DFT results

We ran PBE+U on orthorhombic Mn3NiSn2O8 (space group Imma, No. 74) and found that its net spin moment is 0.21 Bohr magnetons per atom.

We ran PBE on monoclinic InAlO3 (space group Cc, No. 9) and found that its electron effective mass m* is 0.39 m_0.